Computed values

ordered Hf$_{0.5}$Zr$_{0.5}$Ge (Pm) | DFT (LDA) (remark: doubtful: it includes the strain energy of another functional's geometry) | alloy formation enthalpy from the Cmcm parent compounds ZrGe and HfGe: 0.152 meV/atom